According to r2SCAN meta-GGA, LaMg8Ir4 in No. 139 has a principal component of the electric field gradient at the iridium site of -41.4 ×10²¹ V/m² and a ηQ(Ir) of 0.08.
According to r2SCAN meta-GGA, Ti6Rh5Pt in No. 71 has a principal component of the electric field gradient at the platinum site of 7.03 ×10²¹ V/m² and a ηQ(Pt) of 0.02.
According to r2SCAN meta-GGA, L10 MnIr in P4/mmm has a principal component of the electric field gradient at the iridium site of 12.5 ×10²¹ V/m² and a ηQ(Ir) of 0.00.
At the r2SCAN meta-GGA level, TiPtZn in No. 63 shows a principal component of the electric field gradient at the platinum site of -13.2 ×10²¹ V/m² and a ηQ(Pt) of 0.17.
At the r2SCAN meta-GGA level, Rb2TlIrO4 in No. 119 shows a principal component of the electric field gradient at the iridium site of 30.0 ×10²¹ V/m², a ηQ(Ir) of 0.00, a size of the Ir NMR quadrupolar coupling CQ of 592 MHz and a highest-frequency Ir NQR line of 296 MHz.
According to r2SCAN meta-GGA, Y5ScAl3 in No. 189 has a principal component of the electric field gradient at the scandium site of -0.61 ×10²¹ V/m², a ηQ(Sc) of 0.00, a size of the Sc NMR quadrupolar coupling CQ of 3.23 MHz and a highest-frequency Sc NQR line of 0.693 MHz.
At the r2SCAN+rVV10 level, Rb2Au2TiS4 in No. 132 shows a principal component of the electric field gradient at the gold site of -11.0 ×10²¹ V/m² and a ηQ(Au) of 0.25.
At the r2SCAN+rVV10 level, AuPaBr6 in P-1 shows a principal component of the electric field gradient at the gold site of -32.4 ×10²¹ V/m², a ηQ(Au) of 0.34, a size of the Au NMR quadrupolar coupling CQ of 429 MHz and a highest-frequency Au NQR line of 218 MHz.
At the r2SCAN meta-GGA level, Pd2PtAu2 in R-3m shows a principal component of the electric field gradient at the gold site of 3.04 ×10²¹ V/m² and a ηQ(Au) of 0.00.
According to r2SCAN meta-GGA, La8Ir2In in No. 12 has a principal component of the electric field gradient at the iridium site of 15.1 ×10²¹ V/m², a ηQ(Ir) of 0.97, a size of the Ir NMR quadrupolar coupling CQ of 298 MHz, a highest-frequency Ir NQR line of 171 MHz, a principal component of the electric field gradient at the indium site of 3.66 ×10²¹ V/m² and a ηQ(In) of 0.62.
At the r2SCAN+rVV10 level, K3Ce2HgS6 in No. 12 shows a principal component of the electric field gradient at the mercury site of -32.0 ×10²¹ V/m², a ηQ(Hg) of 0.22, a size of the Hg NMR quadrupolar coupling CQ of 300 MHz and a highest-frequency Hg NQR line of 151 MHz.
At the r2SCAN meta-GGA level, EuIr2 in Fd-3m shows a principal component of the electric field gradient at the iridium site of -22.8 ×10²¹ V/m², a ηQ(Ir) of 0.00, a size of the Ir NMR quadrupolar coupling CQ of 449 MHz and a highest-frequency Ir NQR line of 224 MHz.
According to r2SCAN meta-GGA, Co2PdPtSi2 in No. 99 has a principal component of the electric field gradient at the platinum site of -18.2 ×10²¹ V/m² and a ηQ(Pt) of 0.00.
According to r2SCAN meta-GGA, Ti3IrC in No. 74 has a principal component of the electric field gradient at the iridium site of -10.8 ×10²¹ V/m², a ηQ(Ir) of 0.21, a size of the Ir NMR quadrupolar coupling CQ of 213 MHz and a highest-frequency Ir NQR line of 107 MHz.
According to r2SCAN+rVV10, BaAgAuSiTe4 in No. 5 has a principal component of the electric field gradient at the gold site of -33.2 ×10²¹ V/m², a ηQ(Au) of 0.14, a size of the Au NMR quadrupolar coupling CQ of 439 MHz, a highest-frequency Au NQR line of 220 MHz and a ηQ(Si) of 0.47.
At the r2SCAN meta-GGA level, IrGa3 in P42/mnm shows a principal component of the electric field gradient at the iridium site of 4.53 ×10²¹ V/m², a ηQ(Ir) of 0.64, a size of the Ir NMR quadrupolar coupling CQ of 89.4 MHz and a highest-frequency Ir NQR line of 47.7 MHz.
At the r2SCAN meta-GGA level, Cs3Ag2HgF9 in No. 164 shows a principal component of the electric field gradient at the mercury site of 5.76 ×10²¹ V/m², a ηQ(Hg) of 0.12, a size of the Hg NMR quadrupolar coupling CQ of 53.9 MHz and a highest-frequency Hg NQR line of 27.0 MHz.
At the r2SCAN+rVV10 level, HgGe4Br8 in No. 12 shows a principal component of the electric field gradient at the mercury site of 1.67 ×10²¹ V/m², a ηQ(Hg) of 0.39, a size of the Hg NMR quadrupolar coupling CQ of 15.6 MHz and a highest-frequency Hg NQR line of 7.99 MHz.
At the r2SCAN meta-GGA level, Ca3Au2Ga in No. 123 shows a principal component of the electric field gradient at the gold site of -3.09 ×10²¹ V/m², a ηQ(Au) of 0.00, a size of the Au NMR quadrupolar coupling CQ of 40.9 MHz and a highest-frequency Au NQR line of 20.5 MHz.
At the r2SCAN meta-GGA level, CaPtSn in No. 62 shows a principal component of the electric field gradient at the platinum site of 19.0 ×10²¹ V/m² and a ηQ(Pt) of 0.36.
According to r2SCAN+U, NiAu2F8 in P21/c has a principal component of the electric field gradient at the gold site of -25.9 ×10²¹ V/m² and a ηQ(Au) of 0.10.
At the r2SCAN+rVV10 level, Sn6TeSe5 in No. 12 shows a principal component of the electric field gradient at the tellurium site of -1.94 ×10²¹ V/m² and a ηQ(Te) of 0.92.
At the r2SCAN meta-GGA level, Ca2Au6Sn in P-3m1 shows a principal component of the electric field gradient at the gold site of -9.27 ×10²¹ V/m² and a ηQ(Au) of 0.10.
At the r2SCAN meta-GGA level, Sc2AgAu2 in No. 127 shows a principal component of the electric field gradient at the gold site of 20.5 ×10²¹ V/m², a ηQ(Au) of 0.49, a size of the Au NMR quadrupolar coupling CQ of 272 MHz and a highest-frequency Au NQR line of 141 MHz.
At the r2SCAN meta-GGA level, Sr2IrCuGa4 in No. 38 shows a principal component of the electric field gradient at the iridium site of 16.6 ×10²¹ V/m², a ηQ(Ir) of 0.02, a size of the Ir NMR quadrupolar coupling CQ of 328 MHz, a highest-frequency Ir NQR line of 164 MHz and a ηQ(Cu) of 0.19.
At the r2SCAN meta-GGA level, Sr8RhAgAu2 in No. 10 shows a principal component of the electric field gradient at the gold site of -2.23 ×10²¹ V/m², a ηQ(Au) of 0.20, a size of the Au NMR quadrupolar coupling CQ of 29.5 MHz and a highest-frequency Au NQR line of 14.9 MHz.
At the r2SCAN meta-GGA level, IrZn2 in No. 63 shows a principal component of the electric field gradient at the iridium site of -16.1 ×10²¹ V/m², a ηQ(Ir) of 0.14, a size of the Ir NMR quadrupolar coupling CQ of 317 MHz and a highest-frequency Ir NQR line of 159 MHz.
At the r2SCAN meta-GGA level, Ti4IrAl in No. 12 shows a principal component of the electric field gradient at the iridium site of 12.8 ×10²¹ V/m², a ηQ(Ir) of 0.90, a size of the Ir NMR quadrupolar coupling CQ of 252 MHz and a highest-frequency Ir NQR line of 142 MHz.
According to r2SCAN meta-GGA, YPt2Ge in No. 62 has a principal component of the electric field gradient at the platinum site of -15.3 ×10²¹ V/m² and a ηQ(Pt) of 0.38.
At the r2SCAN meta-GGA level, Pt2MnIn in No. 59 shows a principal component of the electric field gradient at the platinum site of -8.54 ×10²¹ V/m² and a ηQ(Pt) of 0.39.
According to r2SCAN meta-GGA, Pt5AuZn2 in No. 55 has a principal component of the electric field gradient at the gold site of -12.6 ×10²¹ V/m², a ηQ(Au) of 0.17, a size of the Au NMR quadrupolar coupling CQ of 166 MHz and a highest-frequency Au NQR line of 83.4 MHz.
At the r2SCAN meta-GGA level, Ba5Au2Zn in No. 140 shows a principal component of the electric field gradient at the gold site of -10.2 ×10²¹ V/m², a ηQ(Au) of 0.99, a size of the Au NMR quadrupolar coupling CQ of 135 MHz, a highest-frequency Au NQR line of 77.7 MHz and a principal component of the electric field gradient at the zinc site of -1.77 ×10²¹ V/m².